Within MACE-MPA-0 (machine-learned potential), Ni7Al2Ga2 (P-6m2) is found to have a formation enthalpy of -0.37 eV/atom.

CaMgF2I2 (R-3m) (on the lattice of CaCdF2I2) was studied in HSE06@PBE, where its calculated band gap equals 4.28 eV.

Within PBEsol, a sheet of SnHgSe2 is found to have an electron effective mass of 0.34 m₀.

Within PBE, Mg10GeBi (C2, #5) is found to have an average volume per atom of 22.9 Å3/atom.

PdNi (P-3m1, #164) (under uniaxial strain of -0.75% in the [1-100] direction) was studied in PBE, where its average DOS within approximately ±0.2 eV of the Fermi level equals 1.985 states/eV per atom, its mean carrier speed at the Fermi energy equals 1.986 10⁵ m/s, its spin polarisation in the vicinity of the Fermi level equals -75.38 %, its maximum local spin moment equals 0.815 μB, its strain energy equals 0.352 meV/atom and its uniaxial normal stress (compression negative) equals -1.147 GPa.

Within PBE0@PBE, rhombohedral lithium metaniobate (R3c, #161) is found to have a calculated smallest direct gap of 6.171 eV. Experiment gives it a smallest direct gap of 4.0 eV (single crystal, 298 K, direct transition).

Within LDA, AlGa2ScO6 (R3, #146) is found to have an elastic tensor component C13 of 139.8 GPa, an elastic tensor component C33 of 348.8 GPa, an elastic tensor component C44 of 97.00 GPa, a polycrystalline Poisson's ratio ν (Hill average) of 0.305, a polycrystalline longitudinal sound velocity of 8.270 km s⁻¹ and an isotropic aggregate VS of 4.378 km s⁻¹.

Within LDA, Al2Ga6P7As (P3m1, #156) is found to have a mh* (harmonic average over directions) of 0.294 m₀.

Within PBE+D3(BJ), TaAs2 (tantalum diarsenide) (I4/mmm, #139) is found to have an average volume per atom of 16.3 Å3/atom.

Within PBE, GeSb2Se4 (I-4m2, #119) (at a pressure of 1 GPa) is found to have a calculated band gap of 0.00 eV.

Within PBEsol+U, a 2D form of CuCl2 (copper dichloride) (in-plane uniaxial ε = +3%, ⊥ shortest lattice translation, other dimensions kept constant) (remark: doubtful: it relaxed to a cell whose proportions differ from the given one's by over 8%) is found to have a maximum local spin moment of 0.556 μB, a strain energy of 1.028 meV/atom and a uniaxial stress (tension positive) of 0.333 N/m.

Within r²SCAN+rVV10, LaOBiS2 (P4/nmm, #129) is found to have a mh* (harmonic average over directions) of 0.240 m₀.

Within revPBE, TiHfPb2O6 (P4/mmm, #123) (remark: doubtful: it includes the strain energy of another functional's geometry) is found to have a formation enthalpy of -2.17 eV/atom.

ordered In0.75Al0.25As (Cm, #8) (Cm-ordered, unlike-pair fraction 46%) was studied in PBE, where its ρ equals 4.986 g/cm^3, its average nearest-neighbor distance equals 2.571 Å, its cell length a equals 14.87 Å, its b-axis length equals 8.581 Å, its lattice parameter c equals 7.434 Å and its ∠(a, c) of the conventional cell equals 109.5 degrees.

Within PBEsol, Ni2RuCoGe4 (Pm, #6) is found to have a ρ of 8.799 g/cm^3, an average nearest-neighbor distance of 2.357 Å, a cell length a of 5.552 Å, a b-axis length of 3.177 Å, a lattice parameter c of 6.076 Å and a ∠(a, c) of the conventional cell of 90.30 degrees.

Within PBE, ReMoS2Te2 (Imm2, #44) (+3% isotropic strain within the (001) plane) is found to have a cell length a of 7.279 Å, a b-axis length of 7.587 Å, a lattice parameter c of 9.882 Å, a ρ of 7.321 g/cm^3, an average nearest-neighbor distance of 2.510 Å and a shortest bond length from S to its first coordination sphere of 2.352 Å.